When MnTaO2N (Cc) is calculated with r²SCAN+rVV10, the max. atomic moment is 4.00 μB, the magnetization is 0.00 T and the lowest energy among non-FM spin configurations, referenced to FM is -65 meV per magnetic atom.
We ran HSE06 on BaCaW2O8 (C2/m, no. 12) and found that its formation energy is -2.64 eV per atom.
We ran r²SCAN on PdGeTeO6 (P312, no. 149) and found that its incompressibility is 152 GPa.
We ran r²SCAN+rVV10 on the (01-13) facet of K3Sc3Te2Se4 (P-3m1, no. 164) and found that its surface energy is 0.46 J/m2.
When Cu2VI5 (Cm, no. 8) is calculated with revTPSS (remark: the magnetic order is undecided), the max. atomic moment is 2.20 μB, the magnetization is 0.10 T, the absolute value of the spin polarization at EF is 63 % and the lowest energy among non-FM spin configurations, referenced to FM is 4 meV per magnetic atom.
When FeAl (P4/mmm) is calculated with r²SCAN, the majority-minus-minority spin polarisation of the current is 0.00 %, the smallest unscreened plasma frequency for any polarisation direction is 4.58 eV, the maximum plasma frequency over all directions is 5.01 eV, the ρ0λ is 10.5 10⁻¹⁶ Ω m², the product of bulk resistivity and mean free path along the most favourable axis is 9.4 10⁻¹⁶ Ω m² and the resistivity–mean free path product along the least favorable axis is 11.1 10⁻¹⁶ Ω m².
When Ca5Ir2ICl (Aea2, no. 41) is calculated with r²SCAN, the net magnetization is 0.00 μB per atom.
When the (111) surface of CaCoAlO4 (Pnma) (no spin) is calculated with r²SCAN, the surface energy is 1.84 J/m2.
When the (11-20) facet of ScNbFeAl3 (R-3m, no. 166) is calculated with r²SCAN, the surface energy is 1.85 J/m2.
When the (11-20) facet of TlMo3Se3 (P6_3/m, no. 176) is calculated with r²SCAN, the surface energy is 0.18 J/m2.
We ran r²SCAN on Y2GeWO8 (I-4m2, no. 119) and found that its ρ_calc is 5.64 g/cm^3, its decomposition energy (negative if stable) is 78 meV/atom and its cohesive energy is 6.46 eV per atom.
We ran r²SCAN+rVV10 on the (01-13) facet of Ca2MgSn3Te6 (P-3m1, no. 164) and found that its surface energy is 0.43 J/m2.